Q: What does DFT-r2SCAN give for anatase-phase TiO2 (space group I41/amd) with 6.25% of the Ti atoms replaced by Hf (1.8×10²¹ cm⁻³) (periodic arrangement of neutral dopant atoms, cell size and shape as in the undoped r2SCAN bulk) (remark: not checked against measurements)?
A: The average relative change in lattice parameter for an unconstrained cell is 0.444 %, the fractional change in the c lattice constant if the supercell were relaxed is 0.708 %, the strain normal to the c axis if the cell were allowed to relax is 0.312 %, the linear lattice strain per unit dopant concentration is 2.43 Å^3 and the calculated band gap change due to dopant-induced lattice strain alone is -0.001 eV.

Q: What does LAK on r²SCAN geometries give for an O atom (bonded to 2 In and 2 Ga; 3.99 Å from the defect) at interstitial H (charge -1; as a hydroxyl; nearest metals In at 2.4 Å, Ga at 2.6 Å, In at 2.6 Å, In at 2.7 Å and In at 2.8 Å) in amorphous InGaO_x (In/Ga = 3/1) (remark: such values missed their lab check; a learned potential made the glass; it may ionize in a larger cell; metals trap two of the electrons, and in HSE06 such forms are almost never as stable as charge +1)?
A: The ¹⁷O QCC (C_Q) is -2.72 MHz.

Q: What does rev-vdW-DF2 with spin-orbit coupling give for AbA-BcB-AbA-BcB-CaC-BcB-stacked 6L WS2 (stacking listed bottom to top, anions in uppercase) (remark: not checked against measurements)?
A: The CBM weight on layer 5 from the bottom is 7 % and the CBM weight on layer 6 from the bottom is 2 %.

Task: estimate the RPBE//r²SCAN+rVV10 result for the reaction InCl3(g) → InCl2* + Cl* (dissociative adsorption) at the two atoms of one dimer (bare Ge and bare Ge) on otherwise H-covered Ge(001)-2×1 (2.56 nm² cell) (remark: not checked against measurements).
Answer: E_rxn (product vs. separated reactants) -1.37 eV

Q: What does DFT-HSE06 give for an Ir_Al center in ordered Ga0.25Al0.75P (No. 215) (chemically ordered alloy)?
A: The shortest Ir–P bond length, q = +2 is 2.26 Å, the off-centre displacement of the Ir atom at charge +2 is 0.01 Å, the shortest Ir–P bond length, q = +1 is 2.28 Å, the off-centre displacement of the Ir atom at charge +1 is 0.07 Å, the shortest Ir–P bond length, q = 0 is 2.29 Å and the off-centre displacement of the Ir atom at charge 0 is 0.14 Å.

Q: What does DFT-r2SCAN give for vacancy-mediated calcium diffusion in Ti2N (dititanium nitride) (No. 136) (Ti-site substitutional–vacancy pair, vacancy also on the Ti site) (remark: this method missed its lab check)?
A: The extrinsic diffusion activation energy (fixed vacancy concentration) is 2.07 eV.

Q: What does DFT-PBEsol give for a freestanding 0.79 nm thick membrane with (0001) surface orientation, made of Co (cobalt) (No. 194) (4 atomic planes, ordered array of 9.6 F adatoms per nm² on the upper surface, at 300 K, current flow in the [11-20] direction) (remark: not checked against measurements; a lower magnetic state may have been missed)?
A: The conductance per unit width in the ballistic limit (Fermi energy shifted by -0.2 eV) is 9.03 G₀/nm, the conductance per unit width in the ballistic limit (Fermi energy shifted by -0.1 eV) is 8.78 G₀/nm, the conductance per unit width in the ballistic limit (Fermi energy shifted by +0.1 eV) is 9.96 G₀/nm and the conductance per unit width in the ballistic limit (Fermi energy shifted by +0.2 eV) is 10.3 G₀/nm.

Q: What does transition-state theory on rev-vdW-DF2//r²SCAN+rVV10 give for the reaction Sn-O-H* + HfCl4 → Sn-O-HfCl3* + HCl (next cycle's ligand exchange; following O-H* + SnCl4 → O-SnCl3* + HCl and then O-SnCl3* + H2O → O-SnCl2(OH)* + HCl and then O-SnCl2(OH)* + H2O → O-SnCl(OH)2* + HCl and then O-SnCl(OH)2* + H2O → O-Sn(OH)3* + HCl; the grafted Sn is bonded to one O and one OH of the surface) on low-cristobalite SiO2(101) with 4.9 single silanol groups per square nanometre (A = 1.63 nm² per surface cell) (remark: r2SCAN+rVV10 missed its lab check on barriers; a lower path may exist; the products lie above the transition state; the starting surface has a lower form)?
A: The log10 of the surface reaction rate constant in s⁻¹, starting from the adsorbed state, at 100 °C is 1.2.